Calculated properties

Task: estimate the r²SCAN+rVV10 result for TlPt2Se3 (thallium platinum selenide) [P-3m1, No. 164].
Answer: elastic shear modulus 24 GPa and Young's modulus 60 GPa

Q: What does DFT (r2SCAN) give for ordered W0.5Mo0.5Pt [Pmm2, No. 25]?
A: The elastic shear modulus is 155 GPa and the Young's modulus is 399 GPa.

Q: What does DFT (r2SCAN) give for Ni2BeSi (nickel beryllium silicide) [Fm-3m, No. 225]?
A: The elastic shear modulus is 80 GPa and the Young's modulus is 215 GPa.

Q: What does r²SCAN+U give for Pt2CrO6 (platinum chromium oxide) [P2_1/c, No. 14]?
A: The elastic shear modulus is 101 GPa and the Young's modulus is 262 GPa.